amorphous InGaZnO4 of low density (5.24 g/cm³), O atom (bonded to 2 In and 1 Ga; to 3 In and 1 Ga without the defect; 3.05 Å from the defect) at an O vacancy (charge 0; the missing O was bonded to 1 In, 2 Ga and 1 Zn; nearest metals Zn at 1.7 Å, Ga at 1.8 Å, Ga at 1.9 Å, In at 2.5 Å and Zn at 3.7 Å) by r2SCAN (remark: such values missed their lab check; a learned potential made the glass; the sign means little, as η is near 1) => C_Q(¹⁷O) 4.39 MHz, quadrupolar asymmetry parameter ηQ 0.91